Calculated properties

Compound  Symmetry  System  Method  Remark  Surface energy σ [J/m²]
SrCuBiSe3 (strontium copper bismuth selenide)  P2_1/m  (010) surface plane, film 6.1 angstroms in thickness  optB88-vdW  doubtful: it includes the strain energy of another functional's geometry  0.70